First-principles data

Calculations on an O atom (neighbours Ga at 1.87 Å (which has 4 O), Zn at 1.94 Å (3 O), In at 2.11 Å (4 O); 2.48 Å from the defect) at an O vacancy holding one H (charge 0; as H on metal; the missing O was bonded to 2 In and 2 Zn; nearest metals Zn at 1.7 Å, Zn at 1.7 Å, In at 2.7 Å, Ga at 3.0 Å and In at 3.2 Å) in amorphous InGaZnO<sub>4</sub> generated with a cooling rate of 270 K/ps with LAK on r2SCAN geometries (remark: a learned potential made the glass; the structure isn't a minimum in HSE06; it may ionize in a larger cell; this form is never the stable one in HSE06) yield a s-like net spin within the atom's PAW radius of 0.006 electrons and a p-orbital spin population in the atom's PAW sphere of 0.064 electrons.
Calculations on the band of the O-H stretch of OH bonded to Si (2 modes per cell) at the reacting site before the step O-H* + SiHCl3 → O-SiHCl2* + HCl on amorphous SiO<sub>2</sub> with 4.1 OH/nm² (supercell cross-section 1.5 nm²) with r2SCAN+rVV10 (remark: such values missed their lab check in r2SCAN+rVV10; one small patch, and a learned potential made the glass) yield an intensity-weighted band centre (harmonic) of 3842 cm-1, an anharmonic wavenumber estimated from a Morse potential of 3657 cm-1 and a harmonic frequency ω of the deuterated analog (D for H) of 2798 cm-1.